Computed values

| Crystal | Space group | Case | Functional | Theoretical E$_g$ [eV] |
|---|---|---|---|---|
| potassium metasilicate | Cmcm | - | LDA | 4.62 |
| ZnMnCl$_4$ | C2/m | 2D slab, 2 layers thick | B3LYP | 4.49 |